DFT results

tetragonal Bi1 Mo1 Sb1 [I4/mmm, No. 139], +0.5% biaxial strain in the (001) plane by rVV10 → density of states within about 0.2 eV of the Fermi level 0.583 states/eV per atom, energy relative to the unstrained cell 0.448 meV/atom, mean in-plane stress, positive in tension 0.474 GPa
monoclinic Ge1 Mo1 O2 [C2/m, No. 12], -3% biaxial strain in the (010) plane, other dimensions held by PBEsol → density of states within about 0.2 eV of the Fermi level 0.321 states/eV per atom, mean Fermi velocity 6.457 10⁵ m/s, energy relative to the unstrained cell 26.23 meV/atom, mean in-plane stress, positive in tension -13.57 GPa
AlB2-type ScZn2, -3% biaxial strain in the (0001) plane, other dimensions held by rSCAN → density of states within about 0.2 eV of the Fermi level 0.532 states/eV per atom, mean Fermi velocity 5.598 10⁵ m/s
tetragonal Rh1 Sn2 [I4/mcm, No. 140], -1% biaxial strain in the (001) plane by WC → density of states within about 0.2 eV of the Fermi level 0.411 states/eV per atom